Computed values

r2SCAN+rVV10 gives pseudomorphic Os on clean TiC(100) (remark: this method missed its lab check on wetting) an energy per atom to add ML 1, referenced to strain-free bulk metal (negative if wetting) of 1.96 eV, a ΔE per atom for adding monolayer 2 from unstrained bulk metal of -0.21 eV, a ΔE per atom for adding monolayer 3 from unstrained bulk metal of 1.04 eV, a Δγ = (EML/sub − E_sub − N E_bulk)/A of 3.37 J m-2 and a binding energy per atom of the first monolayer relative to free atoms (positive = bound) of 6.60 eV. r2SCAN+rVV10 gives the reaction [C4H9S]* + Ru(PhEt)(Et-chd) → [C4H9S]Ru(PhEt)* + Et-chd (Ru(PhEt)(Et-chd) = (1-ethyl-1,4-cyclohexadiene)(ethylbenzene)ruthenium) at a full inhibitor layer of butanethiol (bound by BuSH → C4H9S* + ½ H2; 5.7 per nm²), less one molecule per cell, on bare Ru(0001) slab (cell footprint 1.57 nm²) (remark: not checked against measurements; a structure isn't fully relaxed; from a constrained structure, not a true saddle; its electronic state is in doubt) an ETS − E(separated reactants) of 4.40 eV and an activation energy Ea referenced to the adsorbed state of 5.20 eV. r2SCAN+rVV10 gives a slab model of the orthorhombic Pca21 HfO₂ (011) surface (free-standing, 8 cation layers) (polarization along c, 1 Cl⁻ adsorbed on the positive surface and 1 H⁺ on the negative surface per 37 Å² cell) (remark: not checked against measurements) a CN_eff (cation layer 1 from the polarization's positive face) of 5.5, a CN_eff (cation layer 2 from the polarization's positive face) of 6.5, a CN_eff (cation layer 3 from the polarization's positive face) of 6.8, a CN_eff (cation layer 4 from the polarization's positive face) of 6.7, a CN_eff (cation layer 5 from the polarization's positive face) of 6.8 and a CN_eff (cation layer 6 from the polarization's positive face) of 6.7. rev-vdW-DF2 predicts that *Mo(NH₂)Cl₃ + *H → *Mo(NH₂)Cl₂ + *HCl over Mo/N-terminated β-phase Mo₂N(001) (remark: this method puts whole depositions too far uphill) has a reaction energy for separately adsorbed reactants and products of 2.15 eV. transition-state theory on r2SCAN+rVV10 gives the reaction [C2H3O2]* + Ru(dmbd)(CO)3 → [C2H3O2]Ru(dmbd)(CO)2* + CO (Ru(dmbd)(CO)3 = tricarbonyl(2,3-dimethylbutadiene)ruthenium) at a full inhibitor layer of acetic acid (bound by AcOH + OH* → C2H3O2* + H2O; 3.4 per nm²), less one molecule per cell, on amorphous SiO2 with 4.1 OH per nm² (1.45 nm² cell, gas at 10 Pa) (remark: not checked against measurements; one patch of a glass that a learned potential made; the slab has a lower form; with estimated vibrations) an Arrhenius activation energy for product desorption into the gas phase at 250 °C of 0.15 eV, a log10 A (s⁻¹) for desorption of the gaseous product at 250 °C of 12.8 and a log10[k_des(product) (s⁻¹)] at 250 °C of 11.4. transition-state theory on optB88-vdW//r2SCAN+rVV10 predicts that the reaction N-H* + HfCp(NMe2)3 → N-Hf(C5H5)(NMe2)2* + HNMe2 (HfCp(NMe2)3 = (cyclopentadienyl)tris(dimethylamido)hafnium) at a full inhibitor layer of CF3COOH (bound by CF3COOH + NH2* → C2O2F3* + NH3; 3.4 per nm²) on amorphous Si3N4 with 4.3 NH2 and 4.3 NH per nm² (1.16 nm² cell, gas at 10 Pa) (remark: not checked against measurements; from a constrained structure, not a true saddle; its edge-sharing tetrahedra may be unusually reactive; one patch of a glass that a learned potential made; the slab has a lower form; with estimated vibrations) has a log10(net TOF / s⁻¹) at 150 °C, without competing reactions of -23.5, a log10(net TOF / s⁻¹) at 250 °C, without competing reactions of -19.8 and a log10(net TOF / s⁻¹) at 350 °C, without competing reactions of -17.3. HSE06 predicts that wurtzite GaN co-doped with Li (4.17% of cation sites) and Ti (8.33% of cation sites) (unstressed, disorder represented by a single Ga₄₂Ti₄Li₂N₄₈ quasirandom cell) (remark: not checked against measurements) has an electromechanical coupling coefficient k_t² of 1.7 %. r2SCAN+rVV10 gives pseudomorphic Nb on clean TiN(100) an ε∥ vs. own bcc (100) (+ tensile, − compressive) of -9.3 % and an epitaxial strain relative to fcc (100) at the same volume per atom (positive = tensile) of 1.8 %. PBEsol at r2SCAN's lattice predicts that Mg on Zn's site next to Si on Ga's site in InGaZnO4 (space group P2/m) (Ga and Zn ordered in rows, charge +1, C1 symmetry, local vibrational mode: the 2nd highest of 4) (remark: its lab check passed, but had no case like this) has a harmonic frequency ω of 819 1/cm. r2SCAN+rVV10 predicts that the reaction AsH3(g) + Cl* → AsH2* + HCl(g) (exchange with a surface group; the two bonds swap partners) at a surface Si atom on chlorine-covered Si(001) with a (2×1) reconstruction (calculated in a cell of 2.36 square nanometers) (remark: not checked against measurements; includes a rearrangement after desorption) has an overall energy barrier including desorption (largest rise from any state to a subsequent one) of 1.15 eV. r2SCAN on r2SCAN+rVV10 geometries predicts that an N atom (in C6H18N3Si; bonded to 2 C and Si, and to Si of the surface; one of 2 alike) of reacted SiH(NMe2)3 (split into C6H18N3Si (on Co and Si) and H (on Co)) on CoSi₂(111) without adsorbates, its outer trilayer consisting of one Co plane between two Si planes (surface coverage 0.91 nm⁻²) (remark: other products may be lower) has a N Bader charge (ground state) of -1.59 e, a Bader charge of N with the core hole (hole charge included) of -1.37 e and an increase in the adsorbate's Bader electron population with the core hole (an overestimate of the charge transfer) of 0.54. DD-r2SCAN gives platinum replacing gallium in wurtzite GaN (space group P6₃mc, #186) (spin magnetic moments of 1 and 2 μB in charge states +2 and +1, respectively) a charge-state transition level (2+/1+) referenced to the VBM of 0.57 eV and a charge-state transition level (2+/1+) under the CBM of 3.12 eV. scalar-relativistic r2SCAN predicts that an isolated system of one neutral argon atom and one neutral arsenic atom (lowest electronic state found, interaction energy divided by the bare nuclear Coulomb repulsion) (remark: not checked against measurements) has a Coulomb screening function at an internuclear distance of 1.1 Å of 0.00939, a Coulomb screening function at an internuclear distance of 1.2 Å of 0.00683, a Coulomb screening function at an internuclear distance of 1.3 Å of 0.00494, a Coulomb screening function at an internuclear distance of 1.4 Å of 0.00357, a Coulomb screening function at an internuclear distance of 1.5 Å of 0.00259 and a Coulomb screening function at an internuclear distance of 1.6 Å of 0.00190. transition-state theory on RPBE with r2SCAN+rVV10's prefactor predicts that a single Ru adatom on Mo(110) with Ga in a quarter of its top layer (remark: not checked against measurements; the added element's arrangement is assumed) has a surface-diffusion hop rate per path, lowest-barrier direction, 25 °C of 0.00020 s⁻¹, a surface-diffusion hop rate per path, lowest-barrier direction, 100 °C of 0.31 s⁻¹, a surface-diffusion hop rate per path, lowest-barrier direction, 250 °C of 1400 s⁻¹ and a surface-diffusion hop rate per path, lowest-barrier direction, 400 °C of 140000 s⁻¹. r2SCAN + harmonic transition-state theory predicts that a Si dangling bond with two C back-bonds and one N back-bond near the nitridated SiO₂/4H-SiC(112̄0) interface (0.6 Å into the 4H-SiC from interface 2, total charge 0, reaction: Si• + HF → Si-F + H) (remark: one path at one site in one model; only H's modes are counted; no tunnelling; not checked against measurements) has a forward-rate isotope ratio, H over D, at T = 125 °C of 3.6, a forward-rate isotope ratio, H over D, at T = 400 °C of 2.3, a kr,H/kr,D at 125 °C of 0.9 and a kr,H/kr,D at 400 °C of 1.2. rev-vdW-DF2 gives Rh(CH2CHCH2)3 adsorbed on Rh(111) precovered with 5.1 O per nm² (1.57 nm² cell) (remark: this method missed its lab check on clean surfaces; it may split as it lands) an adsorption energy penalty vs. the clean surface (positive = weaker binding) of -0.02 eV.